DFT results

Ga₃Al₅Sb₃As₅ (Cm) by PBE => formation energy per atom -0.30 eV/atom
HfTiGe₂Si₂ (F222) by PBE => cell parameter a 5.055 angstrom, b lattice parameter 8.658 angstrom, c lattice constant 8.871 angstrom, calculated density 7.318 g/cm^3, mean distance to the closest neighbouring atom 2.642 angstrom, separation of the closest pair of atoms 2.630 angstrom
Ge₃Si₃N₈ (R3̄m), neutral V_N (next to 3 Ge and 1 Si), vs. pure elements, 28 atoms/cell by PBE => E_form 3.31 eV
zincblende aluminium antimonide by PBEsol => formation energy per atom -0.11 eV/atom [lab value: formation enthalpy -50.2 kJ/mol, or -0.26 eV/atom (cubic, 298 K)]
Ba₂HfTaO₆ (P4/mmm) by PBE => elastic stiffness constant C33 319.6 GPa, elastic stiffness constant C44 76.99 GPa, Poisson's ratio (Voigt–Reuss–Hill average) 0.270
diamond cubic elemental silicon (Fd3̄m), (110) surface plane, 15.5 Å thick hydrogen-passivated film by PBE => surface energy referenced to the bulk and molecular H₂ 0.145 J/m2
SnGe₅Si₂ (P3m1), As_Si (site 2 of 2), 1 of 8 replaced by LDA => N(E) within ~0.4 eV of E_F 0.129 states/eV per atom
CuAl5 (P2/m) by PET-MAD-S 1.6 (machine-learned potential) => average volume per atom 15.0 Å³/atom
Cs₃RbH₄ (Pm3̄m) by PBEsol => harmonic mean of the directional hole effective masses 0.583 m_0, G_VRH 7.76 GPa, Hill-averaged Young's modulus 18.76 GPa, maximum zone-centre vibrational frequency of the computational cell 523.1 1/cm, ΔH_mix relative to CsH (Fm3̄m) and RbH (Fm3̄m) 7.87 meV/atom
HfN (P63mc), (11-20) surface, 3.5 Å film by PBEsol => vacuum work function 3.59 eV [lab value: HfN (Fm-3m): work function 3.7 eV]
TaNbC₂ (P6̄m2), (112̄0) surface plane, t_film = 7.6 Å by PBEsol => vacuum work function 3.88 eV
MgCdZn₄O₆ (P3) by LDA (remark: doubtful: it includes the strain energy of another functional's geometry) => ΔH_mix relative to MgZn₂O₃ (P31m) and CdZn₂O₃ (P31m) -6.182 meV/atom
Sc₃In₂N₅ (C2/m), O_N (site 1 of 3), 1 of 15 replaced by LAK (remark: doubtful: it includes the strain energy of another functional's geometry) => substitution energy E_sub -2.06 eV
barite-type KO₄Cl, (001) surface plane, t_film = 3.6 Å by PBE+D3(BJ) => valence band maximum below the vacuum level 7.32 eV
In2GaAlO6 (R3), neutral Ga vacancy, 40-atom cell by PBEsol => M_tot per cell 2.999 μ_B, maximum spin magnetic moment on a single atom 0.390 μ_B
Fe₂PtPd (Pmmm), (110) surface plane, t_film = 4.3 Å by LDA (remark: doubtful: it includes the strain energy of another functional's geometry) => surface energy σ 2.40 J/m2
HfTiSe₄ (P3̄m1), neutral Ti_Hf, simulation box of 24 atoms by PBE+D3(BJ) => N(E) within ~0.4 eV of E_F 0.261 states/eV per atom
SnPbGe₂ (Pm) by PET-MAD-S 1.6 (machine-learned potential) => average volume per atom 30.5 Å³/atom
Cu₂InGaW₄O₁₆ (C2) by r2SCAN => harmonic mean of the directional hole effective masses 2.266 m_0, ΔH_mix relative to CuInW₂O₈ (C2/c) and CuGaW₂O₈ (C2/c) 7.742 meV/atom
PtCu (R3̄m), (101̄1) surface plane, t_film = 6.9 Å by LDA => surface energy σ 2.24 J/m2
Li₈CeO₆ (R3̄), neutral V_Li (3-fold site), simulation box of 30 atoms by PBEsol => mean outward relaxation of the nearest neighbours around the defect 0.186 angstrom, largest displacement magnitude among host-lattice atoms 0.198 angstrom
WMo2Si6 (C222), (001) surface, 19.7 Å film by PET-OMAD-S (machine-learned potential) => surface energy σ 1.83 J/m2
WMo₃Se₂Te₆, neutral W_Te (site 5 of 6) in a sheet, simulation box of 24 atoms by rVV10 (remark: doubtful) => vacuum work function 5.01 eV
CuGa₂SiN₄ (P6̄m2), neutral V_Si, simulation box of 32 atoms by PBE+D3 (remark: doubtful) => N(E) within ~0.4 eV of E_F 0.386 states/eV per atom
silver(I) selenide (Cmcm), (010) surface plane, t_film = 15.5 Å by PBE => electron affinity 4.36 eV
AlN (F-43m) by PBE0 => theoretical VBM–CBM gap 5.31 eV [lab value: band gap 5.4 eV (zincblende, 0 K)]
Mg2ZnO3 (P-3m1), (10-10) surface, 10.3 Å film by LDA => surface energy σ 2.98 J/m2
KNaAlGaTe₄ (I222) by r2SCAN => m_e* 0.31 m_0
SrCaTi₂O₆ (I4̄2m) by PBE => direction-averaged optical dielectric constant 6.341
K₄Na₄Si₃GeAs₈ (C2) by LDA (remark: doubtful) => harmonic mean of the directional hole effective masses 1.090 m_0
Co₂SbAsS₂ (P2₁), (001) surface plane, t_film = 11.5 Å by PBE => valence band maximum below the vacuum level 4.80 eV
Ge₄S₂SeTe (Pm) by rev-vdW-DF2 => formation energy per atom -0.25 eV/atom